Simulation summary

compound & space group & method & result \\
\hline
Ba2GeSb2 & P21/c & r2SCAN + SOC & valence spin splitting 0.00 meV; valence spin splitting coefficient α 0.00 eV Å; conduction spin splitting 0.00 meV; conduction spin splitting coefficient α 0.00 eV Å \\
ZrNb$_2$Mo & Immm & r2SCAN & formation energy -0.01 eV/atom \\
La2Ag3InAl4 & P-4m2 & r2SCAN & bulk modulus 79 GPa \\
Sc$_6$Ag$_2$CO & Fm$\bar{3}$m & r2SCAN & permittivity at 633 nm (ε1) 4.9; permittivity at 633 nm (ε2) 13 \\
Y$_2$Ir$_2$Zn$_{15}$ & R$\bar{3}$m & r2SCAN & states at Fermi level with spin-orbit coupling 0.29 per eV per atom; cohesive energy with spin-orbit coupling 2.58 eV/atom \\
Na$_3$CeU$_2$Se$_6$ & C2/m & r2SCAN+rVV10 & site moments (Ce) 1.09 μB; site moments (U) 2.64 μB \\
Y$_3$Cu$_6$Ga$_5$ & Immm & r2SCAN & plasma frequency 4.10 eV; rms Fermi velocity 4.77 ×10⁵ m/s; resistivity times mean free path 15.6 ×10⁻¹⁶ Ω m²; lowest plasma frequency 3.57 eV; highest plasma frequency 4.46 eV; resistivity times mean free path along best axis 14.1 ×10⁻¹⁶ Ω m² \\
CsPb(CO3)2 & C2/c & r2SCAN & daylight through a 10 nm film 82 %; width of hyperbolic range 0.45 eV; mean interband ε2 from 800 to 2500 nm 1.7 \\
Ag$_2$InSiTe$_4$ & Fmm2 & r2SCAN+rVV10 & states at the Fermi level per eV per atom of its element (Ag 4d) 0.023; states at the Fermi level per eV per atom of its element (In 5s) 0.33; states at the Fermi level per eV per atom of its element (In 5p) 0.17; states at the Fermi level per eV per atom of its element (Si 3p) 0.12; states at the Fermi level per eV per atom of its element (Te 5s) 0.019; states at the Fermi level per eV per atom of its element (Te 5p) 0.16 \\
Cs3KH4 & Cmmm & HSE06 & calculated band gap 3.01 eV \\
Zr$_4$C$_3$N & Pm$\bar{3}$m & r2SCAN & bulk modulus 241 GPa \\
SrPuI6 & C2/c & r2SCAN+rVV10 & mean Bader basin volume (Sr) 20.3 Å³; mean Bader basin volume (Pu) 20.9 Å³; mean Bader basin volume (I) 52.6 Å³ \\
Ce$_3$InC & Pm$\bar{3}$m & r2SCAN & plasma frequency 1.88 eV; rms Fermi velocity 1.95 ×10⁵ m/s; resistivity times mean free path 32.4 ×10⁻¹⁶ Ω m²; spin polarisation of current -32 % \\
Pt$_2$Ge$_3$ & R$\bar{3}$c & r2SCAN & electrons per atom (filled shells, Pt 5d) 8.9; band centre from the Fermi level (filled shells, Pt 5d) -4.29 eV; electrons per atom (filled shells, Ge 4s) 1.6; band centre from the Fermi level (filled shells, Ge 4s) -8.68 eV; electrons per atom (filled shells, Ge 4p) 2.5; band centre from the Fermi level (filled shells, Ge 4p) -3.65 eV \\
Pd2Zn & Pnma & r2SCAN & interband ε2 (3 eV) 10; interband ε2 (5 eV) 5.1 \\
CaAg8Al4 & I4/mmm & r2SCAN & plasma frequency 4.69 eV; rms Fermi velocity 7.55 ×10⁵ m/s; resistivity times mean free path 18.4 ×10⁻¹⁶ Ω m²; lowest plasma frequency 4.43 eV; highest plasma frequency 5.17 eV; resistivity times mean free path along best axis 14.9 ×10⁻¹⁶ Ω m² \\